Calculated properties

| Crystal | Symmetry | Theory | Calculated E_gap [eV] |
|---|---|---|---|
| tetragonal lithium mercury hafnium fluoride (Li2HgHfF8) | I-4 | HSE06 hybrid DFT | 6.07 |
| hexagonal potassium beryllium niobium oxide (KBeNbO4) | P63 | HSE06 hybrid DFT | 6.09 |
| rhombohedral Fe2(OH)3Cl | R-3m | r2SCAN meta-GGA | 0.56 |
| tetragonal LaEuOF3 | P4/nmm | r2SCAN meta-GGA | 0.52 |
| AcO(N3) | P4/nmm | r2SCANh | 5.41 |
| elpasolite-type Rb2NaAlF6 | - | HSE06 hybrid DFT | 9.46 |
| orthorhombic Tl2Hg3Ge2Te8 | P222 | HSE06 hybrid DFT | 1.04 |
| orthorhombic RbMg8Se8Br | Amm2 | r2SCANh | 3.85 |